First-principles data

## trigonal VNb2S2Se4 in P3m1
LDA results
net magnetization: 0.04 Bohr magnetons per atom